Simulation summary

With DFT-LDA, we obtain for Al3AsIn3P5 (space group P3m1) a hole effective mass (harmonic mean over directions) of 0.241 mₑ.

Calculations on Br2I4MgTh (space group C2/m) with HSE06+D3(BJ) yield a hole effective mass (harmonic mean over directions) of 1.400 mₑ, a polycrystalline shear modulus in the Voigt-Reuss-Hill approximation of 7.76 GPa, a Hill Young's modulus EH of 19.55 GPa, a maximum phonon frequency at Γ (simulation cell) of 281.4 cm-1, a MgThI6–MgThBr6 mixing energy (P-31m endmembers as reference) of 3.208 meV atom⁻¹ and a νH of 0.261.

With GGA-PBEsol, we obtain for AgH6RhSr (space group F-43m) a hole effective mass (harmonic mean over directions) of 1.090 mₑ, a polycrystalline shear modulus in the Voigt-Reuss-Hill approximation of 24.64 GPa, a Hill Young's modulus EH of 64.40 GPa, an elastic stiffness constant C11 of 91.12 GPa and an elastic stiffness constant C12 of 37.84 GPa.

Calculations on Hg2MgS6Zn3 (space group Cm) with GGA-PBEsol yield a hole effective mass (harmonic mean over directions) of 0.360 mₑ, a polycrystalline shear modulus in the Voigt-Reuss-Hill approximation of 23.43 GPa, a Hill Young's modulus EH of 63.02 GPa, a νH of 0.345, a polycrystalline longitudinal sound velocity of 4.356 km s⁻¹ and a S-wave velocity of the polycrystalline material of 2.121 km s⁻¹.

Calculations on S3Te2Zn5 (space group I-4m2) with r²SCAN (remark: doubtful) yield a hole effective mass (harmonic mean over directions) of 0.346 mₑ.

With GGA-PBEsol, we obtain for AsCaMg2P (space group P-3m1) (superlattice with 2/2 periodicity) a hole effective mass (harmonic mean over directions) of 0.293 mₑ, a polycrystalline shear modulus in the Voigt-Reuss-Hill approximation of 40.57 GPa, a Hill Young's modulus EH of 98.29 GPa, an elastic stiffness constant C11 of 114.3 GPa, an elastic stiffness constant C12 of 38.28 GPa and an elastic stiffness constant C13 of 29.01 GPa.

Calculations on AlIn4Sb5 (space group I-4m2) with r²SCAN yield a hole effective mass (harmonic mean over directions) of 0.064 mₑ.

Calculations on Ge3Si3Sn4 (space group Cm) with r2SCAN+rVV10 (remark: doubtful: the gap is so narrow that the bands may be inverted) yield a hole effective mass (harmonic mean over directions) of 0.067 mₑ.

With GGA-PBEsol, we obtain for GaInSe2 (space group Cc) a hole effective mass (harmonic mean over directions) of 0.540 mₑ, a polycrystalline shear modulus in the Voigt-Reuss-Hill approximation of 14.49 GPa, a Hill Young's modulus EH of 36.95 GPa, a maximum phonon frequency at Γ (simulation cell) of 256.7 cm-1, a νH of 0.275 and a polycrystalline longitudinal sound velocity of 2.914 km s⁻¹.

Calculations on BiLi12Sb3 (space group Pm-3m) with TASK yield a hole effective mass (harmonic mean over directions) of 0.315 mₑ.

Calculations on AsCsGaH (space group P3m1) with r²SCAN (remark: doubtful: two programs disagree under PBEsol) yield a hole effective mass (harmonic mean over directions) of 0.228 mₑ.

With GGA-PBEsol, we obtain for Br2Cs3I (space group P-3m1) a hole effective mass (harmonic mean over directions) of 2.191 mₑ, a polycrystalline shear modulus in the Voigt-Reuss-Hill approximation of 5.27 GPa, a Hill Young's modulus EH of 13.73 GPa, an elastic stiffness constant C11 of 18.39 GPa and an elastic stiffness constant C12 of 6.64 GPa.

Calculations on CdGeLi2S2Te2 (space group Fmm2) with r²SCAN (remark: doubtful) yield a hole effective mass (harmonic mean over directions) of 0.654 mₑ.

With mBEEF, we obtain for CdGa4P4Se (space group R3m) a hole effective mass (harmonic mean over directions) of 0.272 mₑ.

With GGA-PBEsol, we obtain for Li2PbGeS3Se (space group Cm) (remark: doubtful) a hole effective mass (harmonic mean over directions) of 0.703 mₑ.

With DFT-LDA, we obtain for GaAl4P5 (space group I-4m2) a hole effective mass (harmonic mean over directions) of 0.314 mₑ.

Calculations on Hg2Pb2SeTe3 (space group Fmm2) with r²SCAN (remark: doubtful: the gap is so narrow that the bands may be inverted) yield a hole effective mass (harmonic mean over directions) of 0.584 mₑ.

Calculations on K2Rb2SSe (space group P4mm) with MS2 yield a hole effective mass (harmonic mean over directions) of 2.269 mₑ and a 50th-percentile optical transition energy of 5.877 eV.

With r²SCAN, we obtain for Cd2MgTe4Zn (space group P-42m) a hole effective mass (harmonic mean over directions) of 0.292 mₑ.

With r²SCAN, we obtain for As2Cs3Na2Rb (space group P3m1) (remark: doubtful) a hole effective mass (harmonic mean over directions) of 2.536 mₑ.

With r²SCAN, we obtain for GePt2SiZr2 (space group R3m) a hole effective mass (harmonic mean over directions) of 0.406 mₑ.

With r²SCAN, we obtain for BaCuAs (space group P-6m2) (remark: doubtful: the gap is so narrow that the bands may be inverted) a hole effective mass (harmonic mean over directions) of 0.210 mₑ.

With r²SCAN, we obtain for Cd4S2SeTe (space group I-4) a hole effective mass (harmonic mean over directions) of 0.301 mₑ.

Calculations on As2CaMg3N6 (space group P1) with r²SCAN yield a hole effective mass (harmonic mean over directions) of 1.646 mₑ, a maximum phonon frequency at Γ (simulation cell) of 866.8 cm-1 and a Mg2AsN3–Ca2AsN3 mixing energy (Cmc21 endmembers as reference) of 15.78 meV atom⁻¹.